crystal & theory & conduction band lineup (second layer measured from the first layer) [eV] & valence band lineup (first layer measured from the second layer) [eV] & theoretical energy gap of the first layer [eV] & theoretical energy gap of the second layer [eV] \\
\hline
Al0.25Ga0.75As0.1875Sb0.8125/InAs on AlSb(001) & HSE06+SOC & -0.843 & 0.410 & 0.608 & 0.175 \\